rev-vdW-DF2 predicts that the band of the C-C stretch of CH3 bonded to C (the lower in wavenumber of 2 such; 2 modes per cell) at the reacting site after the step O-SiMe3* + [AlMe2(OiPr)]2 → O-Al2Me3(OiPr)2* + SiMe4 (earlier: SiMe3(NMe2) binds at O-H and loses NMe2 as HNMe2) on OH-terminated α-cristobalite SiO2(101) with 4.9 single Si-OH groups per nm² (1.6 nm² supercell) (remark: the product may have lower forms) has an average length of the stretching bonds of 1.520 angstrom.